Computed values

We ran r²SCAN on a near-interface Ge DB (three Ge back bonds) with extra H in Al2O3/Ge(001) (bottom interface Ge(001)/Al2O3, no. 2, 0.5 Å on the Ge side) (remark: one site in one model; a lower structure may be missing; not checked against measurements) and found that its hydrogen binding energy at ε_F = ε_VBM(Ge), taking interstitial H at a depth of 6.8 Å in Ge as the reference (positive when binding is favourable) is 1.90 eV, its hydrogen binding energy relative to its interstitial position 6.8 Å into the germanium (Fermi energy at the centre of the Ge band gap, positive if favourable) is 1.90 eV and its hydrogen binding energy relative to its interstitial position 6.8 Å into the germanium (Fermi energy at the conduction-band minimum of Ge, positive if favourable) is 1.72 eV.